Simulation summary

We ran r2SCAN on substitutional Cd on the Nb site in anti-NiAs-type niobium(III) nitride (1 out of 18) and found that its DOS within ~0.4 eV of E$_F$ is 0.262 states/eV per atom.